DFT results

crystal	symmetry	functional	volume [Å³/atom]
Hg$_4$S$_2$SeTe	No. 156	PET-OMat-S+D3(BJ) (machine-learned potential)	29.0